DFT results

crystal	method	remark	theoretical Tauc bandgap Eg [eV]	refractive index at 633 nm
amorphous tantalum tellurium oxide (Te/(Ta+Te) = 0.13)	r2SCAN with HSE06's shift	a learned potential made the glass	4.352	2.086